Calculated properties

Task: estimate the DFT-r2SCAN result for the (110) surface plane of B2 NiSi [Pm$\bar{3}$m] (no spin).
Answer: specific surface energy 0.53 J m-2

Q: What does DFT-r2SCAN give for the (110) surface plane of L12 NbRh$_3$?
A: The specific surface energy is 2.75 J m-2.

Q: What does DFT-r2SCAN give for the (101) surface plane of Y$_{12}$AuNb$_3$O$_{28}$ [P2]?
A: The specific surface energy is 1.00 J m-2.

Q: What does r2SCAN+D4 give for the (0001) surface of Bi10Se3 [R-3m]?
A: The specific surface energy is 0.19 J m-2.

Task: estimate the DFT-r2SCAN result for the (20-1) surface of Mo25As19 [Cm].
Answer: specific surface energy 1.02 J m-2

Task: estimate the DFT-r2SCAN result for the (10$\bar{1}$4) surface plane of BaNi$_2$P$_4$ [P6$_2$22] (no spin).
Answer: specific surface energy 0.64 J m-2

Q: What does DFT-r2SCAN give for the (10$\bar{1}$1) surface plane of ordered K$_{1.75}$Li$_{0.25}$Pb$_2$O$_3$ [R3]?
A: The specific surface energy is 0.38 J m-2.

Task: estimate the r2SCAN+rVV10 result for the (10$\bar{1}$1) surface plane of LiPdBi [P6$_3$/mmc].
Answer: specific surface energy 0.77 J m-2

Q: What does DFT-r2SCAN give for the (100) surface plane of BeGe$_{20}$Si$_{10}$N$_{40}$ [Pm] (remark: perhaps lowered by a distortion)?
A: The specific surface energy is 1.95 J m-2.

Task: estimate the DFT-r2SCAN result for the (001) surface plane of AlAsS$_4$ [P$\bar{4}$2c].
Answer: specific surface energy 0.05 J m-2

Q: What does DFT-r2SCAN give for the (201) surface plane of TiSb [P2$_1$3]?
A: The specific surface energy is 1.09 J m-2.

Q: What does DFT-r2SCAN give for the (01-15) surface of Sc2Hf3Co3Cu2Sn2Sb3 [R3m] (no spin) (remark: may be polar)?
A: The specific surface energy is 1.79 J m-2.